compound  space group  theory  result  lab value
cubic Mg1 Th1  Pm-3m, cubic  r2SCAN meta-GGA  density 7.46 g/cm³; energy above competing phases 96 meV/atom; cohesive energy 3.73 eV/atom; states at Fermi level 0.72 per eV per atom  -
LiCa3Ga3  C2/m  r2SCAN meta-GGA  density 3.22 g/cm³; energy above competing phases 33 meV/atom; cohesive energy 2.77 eV/atom; states at Fermi level 0.60 per eV per atom  -
V6Fe7  R-3m  r2SCAN meta-GGA  density 7.22 g/cm³; energy above competing phases 126 meV/atom; cohesive energy 4.66 eV/atom; states at Fermi level 0.86 per eV per atom  -
CsLiZnS2  I-4m2  r2SCAN+rVV10  density 3.96 g/cm³; energy above competing phases -46 meV/atom; cohesive energy 3.40 eV/atom  -
Sb4Cl13F7  P1  r2SCAN+D4  density 2.90 g/cm³; energy above competing phases 7 meV/atom  -
tetragonal Ca1 La2 Sb2  I4/mmm, tetragonal  r2SCAN+rVV10  density 5.62 g/cm³; energy above competing phases 36 meV/atom; cohesive energy 4.49 eV/atom; states at Fermi level 0.43 per eV per atom  -
tetragonal Na1 Se5 Sn4  I4/m, tetragonal  r2SCAN+rVV10  density 5.75 g/cm³; energy above competing phases 18 meV/atom; cohesive energy 3.45 eV/atom; states at Fermi level 0.30 per eV per atom  -
tetragonal Cd2 Cu1 Hf1  I4/mmm, tetragonal  r2SCAN meta-GGA  density 10.63 g/cm³; energy above competing phases 48 meV/atom; cohesive energy 3.16 eV/atom; states at Fermi level 0.39 per eV per atom  -
FeB-type HfB  Pnma, orthorhombic  r2SCAN meta-GGA  density 12.17 g/cm³; energy above competing phases 14 meV/atom; cohesive energy 7.07 eV/atom; states at Fermi level 0.37 per eV per atom  density 12.19 g/cm³ (orthorhombic, theoretical density)
monoclinic Co1 Ge2 Mg1 O6  C2/c, monoclinic  r2SCAN+U  density 4.91 g/cm³; energy above competing phases 8 meV/atom  -
monoclinic C2 N3 Zr8  C2/m, monoclinic  r2SCAN meta-GGA  density 6.64 g/cm³; energy above competing phases 97 meV/atom; cohesive energy 6.99 eV/atom; states at Fermi level 0.48 per eV per atom  -
PdV2O6  C2/c  r2SCAN+U  density 4.03 g/cm³; energy above competing phases 24 meV/atom  -
SrTiN2  P4/nmm  r2SCAN+rVV10  density 4.72 g/cm³; energy above competing phases -131 meV/atom; cohesive energy 5.78 eV/atom  -
orthorhombic Cu1 O2 Rb1  Cmcm, orthorhombic  r2SCAN+U+rVV10  density 3.98 g/cm³; energy above competing phases -13 meV/atom  -
tetragonal B2 Co2 La1  I4/mmm, tetragonal  r2SCAN meta-GGA  density 7.01 g/cm³; energy above competing phases -56 meV/atom; cohesive energy 5.59 eV/atom; states at Fermi level 0.40 per eV per atom  -
monoclinic Bi2 Mn1 Se4  C2/m, monoclinic  r2SCAN meta-GGA  density 6.88 g/cm³; energy above competing phases 4 meV/atom; cohesive energy 3.13 eV/atom  -
triclinic Se5 V1  P-1, triclinic  r2SCAN+rVV10  density 4.50 g/cm³; energy above competing phases 53 meV/atom; cohesive energy 3.45 eV/atom  -
Y3Ge4  Cmcm  r2SCAN meta-GGA  density 5.96 g/cm³; energy above competing phases 1 meV/atom; cohesive energy 4.85 eV/atom; states at Fermi level 0.28 per eV per atom  -
monoclinic Co1 Mg2 Nb2 O8  C2/c, monoclinic  r2SCAN+U  density 4.86 g/cm³; energy above competing phases 15 meV/atom  -
NdAgO2  R-3m  r2SCAN meta-GGA  density 6.37 g/cm³; energy above competing phases 21 meV/atom  -
tetragonal Ru2Si3  -  r2SCAN meta-GGA  density 6.92 g/cm³; energy above competing phases 27 meV/atom; cohesive energy 5.92 eV/atom  density 6.83 g/cm³ (tetragonal)
orthorhombic Cd1 Ga4 Sb4 Se1  Imm2, orthorhombic  r2SCAN+rVV10  density 5.60 g/cm³; energy above competing phases 27 meV/atom; cohesive energy 3.02 eV/atom  -
Ni5(SO3)4Br2  P-1  r2SCAN+U  density 4.06 g/cm³; energy above competing phases 94 meV/atom  -
MoF3  R-3c  r2SCAN+U  density 4.48 g/cm³; energy above competing phases -287 meV/atom  density 4.5 g/cm³ (VF3 type, rhombohedral, powder, X-ray)